Calculated properties

[r2SCAN] V₅Se₄ in I4/m, gold replacing vanadium (12-fold site), 1 in 15: substitution energy E_sub = 2.61 eV
[HSE06] Sr₂TaNb₄O₉ in P4/mmm, nitrogen replacing oxygen (next to 2 Ta), 1 in 18 (remark: doubtful: it includes the strain energy of another functional's geometry): substitution energy E_sub = 2.28 eV
[HSE06] Na₂Al₂SSe₃ in C2, antimony replacing sulfur, 1 in 6 (remark: doubtful: it includes the strain energy of another functional's geometry): substitution energy E_sub = 3.27 eV
[MACE-MPA-0 (machine-learned potential)] AgInGa₂ in P4/mmm, zinc replacing silver, 1 in 8: substitution energy E_sub = 0.10 eV
[HSE06] Hg2Zn4SeTe5 in P3m1, Sb substituting for Zn (site 1 of 4), 1 in 12 (remark: doubtful: it includes the strain energy of another functional's geometry): substitution energy E_sub = 3.14 eV
[r2SCAN] BaVO₂H in Pmmm, nitrogen replacing oxygen, 1 in 12 (remark: doubtful: it includes the strain energy of another functional's geometry): substitution energy E_sub = 3.12 eV
[r2SCAN] Cu₂HgGeS₃Se in Cm, iodine replacing selenium, 1 in 4 (remark: doubtful): substitution energy E_sub = 1.17 eV
[HSE06] RbNa₂Au₃Bi₂ in R3̄m, cesium replacing rubidium, 1 in 4 (remark: doubtful: it includes the strain energy of another functional's geometry): substitution energy E_sub = 0.06 eV